HSE06 ΔSCF on r2SCAN+rVV10 geometries run on α-quartz SiO2(0001) with a geminal silanol density of 9.7 nm⁻², C atom (bonded to 2 H, and to O and Si of the surface) of intact adsorbed CH2, areal coverage of 0.70 per square nanometer (remark: its lab check passed, but had no case like this; at best metastable, as a reacted form is lower) finished: C 1s BE (vs. E_vac of the adsorbate-free surface, one-point calibration to experiment) = 291.70 eV
PBEsol ΔSCF on r2SCAN+rVV10 geometries run on fluorinated monoclinic HfO2(-111), with 18.3 F per nm², surface Hf atom (bonded to 4 F and O, and to 2 O of the adsorbate; 0.3 Å above the adsorbate-free surface's top heavy atom) beside intact adsorbed Si(OEt)4, coverage 0.76 per nm² (remark: its lab check passed, but had no case like this; the surface is metastable, as it has a lower form; a bond of the surface opens; less sure for a transition metal in a compound) finished: Hf 4f7/2 core-level shift with respect to the substrate line = 0.83 eV
rev-vdW-DF2 on r2SCAN+rVV10 geometries run on F-doped silicon oxide (SiOF) with 7 at.% F (amorphous Si36F8O68 model), reaction Si-O + HBr → Si-Br + H-O of one molecule with one Si-O bond, minimum from a search over such bonds (remark: the same calculation in r2SCAN+rVV10 missed its lab check on reaction energies; the glass is a bond-switching model) finished: energy change on reaction, starting from the free gas and the gas-free glass (negative when favoured) = -0.27 eV
DFT (r2SCAN) run on amorphous Ga-Zn-O with Ga:Zn = 5:1, O atom (bonded to 3 Ga; 3.38 Å from the defect) at an O vacancy (charge +2; the missing O was bonded to 3 Ga; nearest metals Ga at 1.9 Å, Ga at 2.8 Å, Ga at 2.9 Å, Ga at 3.1 Å and Ga at 3.6 Å) (remark: such values missed their lab check; a learned potential made the glass; includes a lasting rearrangement of the glass) finished: ¹⁷O QCC (C_Q) = 5.57 MHz, quadrupolar asymmetry = 0.26
rev-vdW-DF2 run on SiH3N(CH3)2 adsorbed on Si-terminated NbSi2(10-12) precovered with 3.9 CH3O per nm², 1.53 nm² cell (remark: an adsorbed state may be short-lived) finished: q_Bader(ads) = -0.70 e, ΔΦ (after minus before adsorption) = 0.23 eV, highest adsorbate normal-mode frequency (harmonic approximation) = 3042 1/cm
r2SCAN+rVV10 run on Ag_4/TiO2(110) (rutile, clean surface), putative global minimum, unreacted with the surface (remark: this method missed its lab check; depends on the slab's thickness) finished: energy gain per atom on clustering of isolated adatoms (positive if clustering is favourable) = 0.90 eV, binding energy of one atom to the rest of the adsorbed cluster, relative to an isolated adatom (positive if bound) = 0.90 eV, energy per metal atom referenced to the bulk phase of the metal = 1.19 eV, binding energy per atom relative to free atoms (positive = bound) = 1.98 eV, fragmentation energy into adsorbed clusters of 2 and 2 atoms = 0.61 eV
r2SCAN+rVV10 run on Cr adatom on freestanding 1H-MoS2 (monolayer, ε = 4% biaxial tension) with one S vacancy on each side, nearest to each other (remark: not checked against measurements; assumes that the spin changes freely) finished: penetration barrier through the sheet from the landing site = 1.82 eV
DFT (r2SCAN) run on diffusion of the interstitial F along the coincidence interface of Si-terminated NiSi2(111) with Ti-terminated TiN(111), periodic interface cell with 7:12 surface cells, 10.9° between the lattices, TiN strain -2.8% × -2.8% (remark: this method missed its lab check; an idealized interface) finished: migration barrier along [-101] = 1.90 eV, migration barrier along [1-21] = 1.90 eV, migration barrier along the easiest direction, referenced to bulk = 0.93 eV, migration barrier in the easiest direction minus the bulk's, plus the segregation energy = -1.66 eV
DFT (r2SCAN) run on amorphous In-Ga-O with In:Ga = 2:1, O atom (bonded to 3 In and 2 Ga; 2.93 Å from the defect) at interstitial H (charge +1; as a hydroxyl; nearest metals Ga at 2.6 Å, In at 2.7 Å, In at 2.8 Å, In at 2.8 Å and Ga at 3.1 Å) (remark: such values missed their lab check; a learned potential made the glass) finished: ¹⁷O QCC (C_Q) = -2.26 MHz, quadrupolar asymmetry = 0.61
hybrid DFT (HSE06) run on Ga-site vacancy close to the HfO2/GaAs(110) interface, interface 2 (lower GaAs (110) vs HfO2), 3.3 Å into GaAs, site with 4 As bonds (remark: one site in one model; the defect moves or rebonds away from this site; includes a wider rearrangement of the stack; not converged with the cell's size; this method missed its lab check) finished: Hubbard U of the defect level, U_eff, with q = +2 as the middle charge state = -0.63 eV, Hubbard U of the defect level, U_eff, with q = +1 as the middle charge state = 1.04 eV
r2SCAN + harmonic transition-state theory run on a Ge dangling bond (backed by three Ge) near the interface of GeO2 on Ge(001), 1.5 Å into the Ge from interface 2, total charge 0, reaction: Ge-H + HF → Ge-F + H2 (remark: one path at one site in one model; only H's modes are counted; no tunnelling; not checked against measurements) finished: k_H/k_D for the reverse reaction at 125 °C = 1.9, k_H/k_D for the reverse reaction at 400 °C = 1.9
ωB97M-V/SMD//B3LYP-D4 run on the aqueous cleavage of the Si-Si bond of Si(SiH3)3-SiH3 (a cluster model of silicon) by HF with H3O⁺, 3 further explicit waters, etchant at 1 mol/L, its parts already together, direct path with no adduct (remark: this method missed its lab check) finished: electronic energy ΔE of the prereaction complex referenced to the free reactants = -19.8 kJ mol⁻¹, electronic energy of the transition state relative to the separated reactants (Si-F forms, Si-Si breaks and 3 H transfers) = 106.8 kJ/mol, product complex (PC) electronic energy relative to infinitely separated reactants = -74.1 kJ mol⁻¹
HSEsol run on B4 ZnO, pair made of a Na-on-Zn substitution and a Na-on-Zn substitution (Na(Zn)–Na(Zn)), ground-state structure at each charge state q (remark: the pair may not be bound; not checked against measurements) finished: ε(-2/-1) − E_v = 0.97 eV, pressure coefficient of ε(-1/-2) − E_V = -9 meV/GPa, linear pressure coefficient of E_CBM − ε(-1/-2) = 23 meV/GPa
r2SCAN + T-matrix and Boltzmann transport run on beta-Ga2O3 (space group C2/m), Ba on Ga's site, tetrahedral Ga site, charge -1, no free-carrier scattering, 1e20 defects/cm³, averaged over directions (remark: this method missed its lab check on dopants that give free carriers) finished: κ_L (300 K, defect mass perturbation only) = 17.2 W/(m K)
PBEsol on HSE06 geometries run on monoclinic ZrO2 (space group P21/c, no. 14), pair made of a C-on-O substitution and a Ca-on-Zr substitution (C(O)–Ca(Zr)), charge -1, spin 1/2, on the O site with 3 Zr at a mean 2.09 Å, about C1 symmetry, nucleus: C with 1 O at 1.44 Å and 2 Zr at 2.15 to 2.25 Å, part of the defect and with the most spin finished: ¹³C Fermi contact term a = 55.5 MHz, ¹³C anisotropic hyperfine parameter b (A∥ = a + 2b) = 54.6 MHz, Voronoi atomic spin population ρ = 0.626 electrons
DFT (r2SCAN) run on amorphous In-Ga oxide (In:Ga = 1:1), O atom (bonded to 2 In and 1 Ga; to 3 Ga without the defect; 2.49 Å from the defect) at an O vacancy with one H 2.1 Å away (charge -1; as H on metal; the missing O was bonded to 3 Ga; the metals nearest to the vacant site are Ga at 1.7 Å, In at 1.7 Å, Ga at 2.7 Å, Ga at 3.3 Å and Ga at 3.4 Å) (remark: not checked against measurements; a learned potential made the glass; metals trap two of the electrons, and in HSE06 such forms are almost never as stable as charge +1; includes a lasting rearrangement of the glass; without the cell's charged background, about 0.2 eV higher per unit of positive charge; with the core hole its sign may differ) finished: O 1s XPS binding energy shift (initial-state approximation) referenced to the mean of all O sites in the defect-free film = -0.50 eV, O 1s binding energy shift in the initial-state approximation, relative to the same atom without the defect = -0.66 eV
r2SCAN with half a core hole run on amorphous In-Ga-Zn-O (In:Ga:Zn = 5:1:6), O atom (neighbours Zn at 1.91 Å (which has 4 O), Zn at 1.97 Å (5 O), Zn at 2.05 Å (5 O), In at 2.06 Å (5 O)), melt-quench model no. 5, without defects, 1 eV smearing, energy calibration from the experimental ZnO peak position (remark: such values missed their lab check; a learned potential made the glass) finished: photon energy at which the O K-edge absorption cross section first reaches 0.25 Mb = 531.66 eV, centroid energy of the O K-edge absorption spectrum between 528 and 548 eV = 538.94 eV, energy of the sole O K-edge XANES peak = 537.8 eV
DFT (r2SCAN) run on cubic Al1 Mo3 (space group Pm-3n, no. 223), structure type Cr3Si, shear plane (001), shear direction [010], other σ_ij = 0 finished: energy increase ΔE relative to the unsheared crystal at 21% shear strain = 214.2 meV per atom, energy increase ΔE relative to the unsheared crystal at 24.5% shear strain = 282.6 meV per atom, energy increase ΔE relative to the unsheared crystal at 28% shear strain = 356.2 meV per atom, energy increase ΔE relative to the unsheared crystal at 31.5% shear strain = 433.0 meV per atom, energy increase ΔE relative to the unsheared crystal at 35% shear strain = 510.3 meV per atom, energy increase ΔE relative to the unsheared crystal at 38.5% shear strain = 586.2 meV per atom
LAK on r2SCAN geometries run on amorphous In-Zn-O with In:Zn = 1:5, O atom (bonded to 1 In and 3 Zn; 4.00 Å from the defect) at interstitial H (charge +1; as a hydroxyl; nearest metals Zn at 2.2 Å, Zn at 2.3 Å, Zn at 2.5 Å, Zn at 2.8 Å and Zn at 2.9 Å) (remark: such values missed their lab check; a learned potential made the glass) finished: ¹⁷O QCC (C_Q) = 3.16 MHz
hybrid DFT (HSE06) run on α-quartz GeO2, pair made of an Al-on-Ge substitution and a F-on-O substitution (Al(Ge)–F(O)), charge -1, spin 1/2, about C1 symmetry, nucleus: O with 2 Ge at 1.72 to 1.79 Å, 1.79 Å from the atom with the most spin (remark: this charge is never the stable one) finished: oxygen-17 hyperfine interaction tensor eigenvalue closest to zero = -85.7 MHz, intermediate-magnitude principal value of the ¹⁷O hyperfine tensor = -86.3 MHz, largest-magnitude principal value of the ¹⁷O hyperfine tensor = -116 MHz, core-polarisation term of the isotropic ¹⁷O HFCC = 6.21 MHz
r2SCAN-D4//ωB97X-D3(BJ) run on gas-phase ion-pair formation e⁻ + Zr(NMe2)(OH)3 → Zr(OH)3⁻ + NMe2⁺ (rearranged) + e⁻ (remark: not checked against measurements) finished: thermodynamic energy threshold E_thr at 0 K = 9.27 eV
ωB97M-V//r2SCAN+rVV10 run on SiH3(NiPr2) adsorbate on a clean Cu2O(111) substrate, coverage 0.81 per nm², reacted: split into SiC6H16N (on Cu and O) and H (on Cu), 1 Si-H bond opened (remark: not checked against measurements; other products may be lower) finished: energy of reactive adsorption from the gas phase, negative for exothermic adsorption = -2.88 eV
r2SCAN with HSE06 band edges run on Aurivillius-phase SrBi2Ta2O9 (space group Cmc21, no. 36), Ag at an interstitial site (Ag(i)) (remark: a lower state may be missing; a charge may not be stable) finished: zero-phonon line (ZPL) for electron capture at q = +2 = 2.55 eV, relaxation energy E_rel (electron capture, initial charge +2) = 1.15 eV, mean phonon energy ħω for electron capture at q = +2 = 51 meV, classical activation energy for non-radiative electron capture by a centre of charge +2 = 0.42 eV, emission FWHM at 300 K for electron capture in charge state +2 = 0.66 eV
r2SCAN on r2SCAN+rVV10 geometries run on clean (0001) surface of titanium, surface Ti atom (bonded to 10 Ti, and to Si of the adsorbate; 0.3 Å below the adsorbate-free surface's top heavy atom) beside the adsorbed product of the step SiH4 → SiH3* + H*, areal coverage of 0.84 per square nanometer (remark: the product may have lower forms) finished: ground-state QTAIM charge of Ti = 0.08 e, final-state Bader charge of Ti, including the core-hole charge = -0.59 e